| crystal | system | theory | remark | result |
|---|---|---|---|---|
| bare (110)-oriented Mo | band of the in-plane vibration of H bonded to three Mo (mixed with the up-and-down vibration of H bonded to three Mo; the higher in wavenumber of 2 such; one mode per cell) at the reacting site after the step Et* → CH2=CH2* + H* (earlier: Et is adsorbed alone), 1.1 nm² cell | rev-vdW-DF2 | such values missed their lab check in r2SCAN+rVV10; the product may have lower forms | vibrational frequency in the harmonic approximation 828 1/cm |
| amorphous In-Ga mixed oxide with a molar In-to-Ga ratio of 1:5 | O atom (bonded to 3 Ga; 3.70 Å from the defect) at interstitial H (charge -1; as a hydroxyl; nearest metals Ga at 2.3 Å, Ga at 2.5 Å, Ga at 2.6 Å, Ga at 2.7 Å and Ga at 2.7 Å) | HSE06 on r²SCAN geometries | such values missed their lab check; a learned potential made the glass; metals trap two of the electrons, and in HSE06 such forms are almost never as stable as charge +1; includes a lasting rearrangement of the glass | C_Q(¹⁷O) 6.62 MHz |
| monoclinic hafnium(IV) oxide | lanthanum–niobium defect pair (LaHf–NbHf), charge +2, spin 1, about C1 symmetry, nucleus: Hf with 7 O at 2.02 to 2.51 Å, 6.39 Å from the atom with the most spin | HSE | the isotropic part lacks core polarization | Hf-177 isotropic HFCC -10.9 MHz; ¹⁷⁷Hf anisotropic hyperfine parameter b (A∥ = a + 2b) -0.47 MHz |
| amorphous multicomponent oxide with In, Ga and Zn cations in a mole ratio of 1:4:1 | Ga atom (bonded to 4 O; 1.83 Å from the defect) at an O vacancy with one H 2.5 Å away (charge +1; as H on metal; the missing O was bonded to 3 Ga; the metals nearest to the vacant site are Ga at 1.8 Å, Ga at 2.2 Å, Ga at 2.3 Å, Zn at 2.8 Å and Ga at 3.1 Å) | r²SCAN | such values missed their lab check; a learned potential made the glass | ⁷¹Ga quadrupole coupling C_Q (eQV_zz/h) 17.1 MHz; asymmetry η$_Q$ of the quadrupole coupling tensor 0.23 |
| gaseous NF | name: nitrogen monofluoride | binary-encounter-Bethe (BEB) theory on G0W0 levels//ωB97X-D3(BJ) | not checked against measurements | 200 eV total electron ionisation (EI) cross-section 2.56 Å²; 500 eV total electron ionisation (EI) cross-section 1.67 Å²; 1000 eV total electron ionisation (EI) cross-section 1.06 Å² |
| SiH$_2$(GeH$_3$)-GeH$_3$ + Br$_2$ reaction in water (Si–Ge bond oxidation, cluster model of SiGe) | 3 further explicit waters, etchant at 1 mol/L, one-step oxidation | LC-ωPBE-D3(BJ)/SMD//B3LYP-D4 | this method missed its lab check; ωB97M-V's barriers for Ge and SiGe are far above those from measured etch rates | overall free-energy barrier ΔG‡ (25 °C, largest climb from the reactants or any earlier minimum) 116.9 kJ/mol; decadic logarithm of the Eyring–Polanyi rate per bond in s⁻¹ at 25 °C with etchant at 1 mol dm⁻³ -7.7 |
| single Co adatom on 1.5% biaxially tensile-strained Rh(111) | - | GGA-PBEsol | - | shortest adatom–Rh bond length at the saddle point of the hop with the lowest activation energy 2.27 Å; perpendicular height at the transition state for the most favourable hop, referenced to the clean surface's highest atom 1.71 Å; q$_{Bader}$ at the saddle point of the easiest hop 0.30 e; unsigned Hirshfeld spin moment of the adatom in the transition state for the easiest hop 2.17 Bohr magnetons |
| reaction [CH3][N]1[Si]2[N]([CH3])[C]12[CH3]* → cyclo[C(CH3)(NCH3)N(CH3)Si]* on Ni/Si-terminated NiSi(010) (axes b < a < c) | - | harmonic transition-state theory on RPBE//rev-vdW-DF2 | further bonds break past the saddle | lg(k$_{fwd}$/s⁻¹) at 200 °C 1.4; lg(k$_{fwd}$/s⁻¹) at 300 °C 3.0; lg(k$_{fwd}$/s⁻¹) at 400 °C 4.1 |